Simulation summary

Compound & System & Functional & Remark & Result \\
\hline
nitrogen incorporated at one lattice site of the aluminum plane that terminates the (001) surface of theta-phase CuAl₂ & N relaxes off the site & rev-vdW-DF2 & - & height of N above the clean surface's top atoms -1.43 Å; displacement of N from the lattice site 1.69 Å; distance from N to the nearest Al 1.88 Å; Bader charge of N -2.37 e; largest displacement of a host atom 0.72 Å \\
N_Rh substitutional defect in the outermost plane of the stepped Rh(211) facet & N relaxes off the site & rev-vdW-DF2 & metastable, as the impurity lies lower away from the site & height of N above the clean surface's top atoms -0.55 Å; displacement of N from the lattice site 1.90 Å; distance from N to the nearest Rh 1.93 Å; Bader charge of N -0.73 e; largest displacement of a host atom 0.13 Å \\